Calculated properties

[r2SCAN] Sc4C2As (space group Cmcm, #63) (remark: only rough, in a semimetal): ratio of the second-largest to the largest principal plasma energy = 0.95